DFT results

When an O atom (bonded to 1 Ga and 2 Zn; 3.16 Å from the defect) at interstitial H (charge -1; as H on metal; nearest metals In at 1.9 Å, In at 2.1 Å, Ga at 3.1 Å, Ga at 3.1 Å and Zn at 3.4 Å) in low-density amorphous InGaZnO₄ (5.24 g/cm³) is calculated with HSE06 on r²SCAN geometries (remark: such values missed their lab check; a learned potential made the glass; usually not the lowest form at this charge), the ¹⁷O quadrupolar coupling constant C_Q is 4.79 MHz.